Calculations on alpha-Zr₅Si₄ with r2SCAN, from the optical spectrum yield a ħω_p (Drude) of 2.17 eV.
Calculations on Cu₂Te₃ (space group Pmma, #51) with DFT-r2SCAN yield an electrical resistivity due to phonon scattering at 300 K in the direction of highest conductivity, calculated with r²SCAN of 44.04 uOhm cm.